Simulation summary

We ran r2SCAN+rVV10 on Y4Bi2PTe [P2/m] and found that its mean Bader effective charge QB of Y is 1.73 e, its mean Bader effective charge QB of Bi is -1.70 e, its mean Bader effective charge QB of P is -2.01 e and its mean Bader effective charge QB of Te is -1.50 e.
When tetragonal EuPb [P4/mmm] is calculated with DFT (r2SCAN), the mean Bader effective charge QB of Eu is 1.17 e and the mean Bader effective charge QB of Pb is -1.17 e.
We ran DFT (r2SCAN) on orthorhombic BaMgSn [Pnma] and found that its mean Bader effective charge QB of Ba is 1.17 e, its mean Bader effective charge QB of Mg is 1.33 e and its mean Bader effective charge QB of Sn is -2.50 e.
We ran DFT (r2SCAN) on tetragonal Co2AlSi [P4/mmm] and found that its mean Bader effective charge QB of Co is -1.16 e, its mean Bader effective charge QB of Al is 2.20 e and its mean Bader effective charge QB of Si is 0.12 e.
We ran DFT (r2SCAN) on trigonal LiNpCu2P2 [P-3m1] and found that its mean Bader effective charge QB of Li is 0.86 e, its mean Bader effective charge QB of Np is 1.55 e, its mean Bader effective charge QB of Cu is 0.05 e and its mean Bader effective charge QB of P is -1.25 e.
When tetragonal Hf2CoIr [P4/mmm] is calculated with DFT (r2SCAN), the mean Bader effective charge QB of Hf is 1.57 e, the mean Bader effective charge QB of Co is -1.24 e and the mean Bader effective charge QB of Ir is -1.89 e.
When tetragonal Np(BH4)4 [P42/nmc] is calculated with r2SCAN+rVV10, the mean Bader effective charge QB of Np is 2.15 e, the mean Bader effective charge QB of B is 1.78 e and the mean Bader effective charge QB of H is -0.58 e.
When triclinic K2HgPu3O12 [P-1] is calculated with r2SCAN+U, the mean Bader effective charge QB of K is 0.91 e, the mean Bader effective charge QB of Hg is 1.09 e, the mean Bader effective charge QB of Pu is 2.78 e and the mean Bader effective charge QB of O is -0.94 e.
We ran DFT (r2SCAN) on orthorhombic Hf3Rh4Cu [Pmmm] and found that its mean Bader effective charge QB of Hf is 1.69 e, its mean Bader effective charge QB of Rh is -1.24 e and its mean Bader effective charge QB of Cu is -0.11 e.
When triclinic C20H20N6O8Zn [P-1] is calculated with r2SCAN+rVV10, the mean Bader effective charge QB of Zn is 1.40 e, the mean Bader effective charge QB of C is 0.51 e, the mean Bader effective charge QB of O is -1.27 e, the mean Bader effective charge QB of N is -1.30 e and the mean Bader effective charge QB of H is 0.32 e.
We ran DFT (r2SCAN) on HfZr2Au6 [C2/m] and found that its mean Bader effective charge QB of Hf is 1.89 e, its mean Bader effective charge QB of Zr is 1.80 e and its mean Bader effective charge QB of Au is -0.92 e.
We ran DFT (r2SCAN) on hexagonal Cu2HfAl [P63/mmc] and found that its mean Bader effective charge QB of Cu is -1.43 e, its mean Bader effective charge QB of Hf is 1.58 e and its mean Bader effective charge QB of Al is 1.28 e.
We ran DFT (r2SCAN) on tetragonal La11In6Si4 [I4/mmm] and found that its mean Bader effective charge QB of La is 1.29 e, its mean Bader effective charge QB of In is -1.11 e and its mean Bader effective charge QB of Si is -1.89 e.
When rhombohedral NiAgSn6 [R-3] is calculated with DFT (r2SCAN), the mean Bader effective charge QB of Ni is -0.60 e, the mean Bader effective charge QB of Ag is -0.34 e and the mean Bader effective charge QB of Sn is 0.16 e.
We ran DFT (r2SCAN) on monoclinic Sc6P2S [P21/c] and found that its mean Bader effective charge QB of Sc is 1.02 e, its mean Bader effective charge QB of P is -2.20 e and its mean Bader effective charge QB of S is -1.73 e.
When monoclinic Ba2InAsO [P21/m] is calculated with r2SCAN+rVV10, the mean Bader effective charge QB of Ba is 1.37 e, the mean Bader effective charge QB of In is 0.16 e, the mean Bader effective charge QB of As is -1.48 e and the mean Bader effective charge QB of O is -1.41 e.
We ran DFT (r2SCAN) on Ba2PdRuO6 [I4/m] and found that its mean Bader effective charge QB of Ba is 1.61 e, its mean Bader effective charge QB of Pd is 1.05 e, its mean Bader effective charge QB of Ru is 2.15 e and its mean Bader effective charge QB of O is -1.07 e.
When monoclinic MgCo4Ga11 [P2/m] is calculated with DFT (r2SCAN), the mean Bader effective charge QB of Mg is 1.56 e, the mean Bader effective charge QB of Co is -0.69 e and the mean Bader effective charge QB of Ga is 0.11 e.
We ran r2SCAN+U on monoclinic SrLaMnNbO6 [Pc] and found that its mean Bader effective charge QB of Sr is 1.62 e, its mean Bader effective charge QB of La is 2.16 e, its mean Bader effective charge QB of Mn is 1.55 e, its mean Bader effective charge QB of Nb is 2.81 e and its mean Bader effective charge QB of O is -1.36 e.
When tetragonal SrMg8Zn4 [I4/mmm] is calculated with DFT (r2SCAN), the mean Bader effective charge QB of Sr is 1.21 e, the mean Bader effective charge QB of Mg is 1.13 e and the mean Bader effective charge QB of Zn is -2.36 e.
When La8C8Cl5 [P21/c] is calculated with DFT (r2SCAN), the mean Bader effective charge QB of La is 1.69 e, the mean Bader effective charge QB of C is -1.17 e and the mean Bader effective charge QB of Cl is -0.84 e.
We ran DFT (r2SCAN) on tetragonal PtCuAu2 [P4mm] and found that its mean Bader effective charge QB of Pt is -0.27 e, its mean Bader effective charge QB of Cu is 0.40 e and its mean Bader effective charge QB of Au is -0.07 e.
We ran r2SCAN+U on tetragonal K2CuPdF6 [I4/mmm] and found that its mean Bader effective charge QB of K is 0.91 e, its mean Bader effective charge QB of Cu is 1.41 e, its mean Bader effective charge QB of Pd is 1.30 e and its mean Bader effective charge QB of F is -0.75 e.
We ran DFT (r2SCAN) on orthorhombic TiNb5Mn6 [Immm] and found that its mean Bader effective charge QB of Ti is 1.27 e, its mean Bader effective charge QB of Nb is 0.69 e and its mean Bader effective charge QB of Mn is -0.79 e.
When tetragonal CuMg30ZnO32 [P4/mmm] is calculated with r2SCAN+U, the mean Bader effective charge QB of Cu is 1.16 e, the mean Bader effective charge QB of Mg is 1.74 e, the mean Bader effective charge QB of Zn is 1.30 e and the mean Bader effective charge QB of O is -1.71 e.
We ran r2SCAN+rVV10 on triclinic MgHg2Cl6 [P-1] and found that its mean Bader effective charge QB of Mg is 1.74 e, its mean Bader effective charge QB of Hg is 0.94 e and its mean Bader effective charge QB of Cl is -0.60 e.
We ran DFT (r2SCAN) on tetragonal Ca2TiPt4Ge3 [P-4m2] and found that its mean Bader effective charge QB of Ca is 1.43 e, its mean Bader effective charge QB of Ti is 1.46 e, its mean Bader effective charge QB of Pt is -1.19 e and its mean Bader effective charge QB of Ge is 0.14 e.
When tetragonal HfTiRuRh [P4mm] is calculated with DFT (r2SCAN), the mean Bader effective charge QB of Hf is 1.57 e, the mean Bader effective charge QB of Ti is 1.46 e, the mean Bader effective charge QB of Ru is -1.51 e and the mean Bader effective charge QB of Rh is -1.51 e.
When Zr2Cr3Si4 [P21/c] is calculated with DFT (r2SCAN), the mean Bader effective charge QB of Zr is 1.42 e, the mean Bader effective charge QB of Cr is 0.46 e and the mean Bader effective charge QB of Si is -1.06 e.
We ran r2SCAN+rVV10 on monoclinic ordered Sn3AsTe0.5S1.5 [C2/m] and found that its mean Bader effective charge QB of Sn is 0.87 e, its mean Bader effective charge QB of As is -0.80 e, its mean Bader effective charge QB of Te is -0.65 e and its mean Bader effective charge QB of S is -0.99 e.
We ran DFT (r2SCAN) on orthorhombic MgAg3Au2 [Cmmm] and found that its mean Bader effective charge QB of Mg is 1.61 e, its mean Bader effective charge QB of Ag is -0.11 e and its mean Bader effective charge QB of Au is -0.63 e.
When Ni5Ir2Zn [Fmm2] is calculated with DFT (r2SCAN), the mean Bader effective charge QB of Ni is 0.11 e, the mean Bader effective charge QB of Ir is -0.50 e and the mean Bader effective charge QB of Zn is 0.46 e.